First-principles data

hybrid DFT (HSE06) predicts that Bi₅InSr₂ (I4/mmm) has a density of states within about 0.2 eV of the Fermi level of 0.507 states/eV per atom.
DFT (PBEsol) gives Cd₂Ga₃Zn₃ (R32) (biaxially strained by +3% in the (0001) plane) (remark: doubtful) a density of states within about 0.2 eV of the Fermi level of 0.365 states/eV per atom and an energy relative to the unstrained cell of 1.845 meV/atom.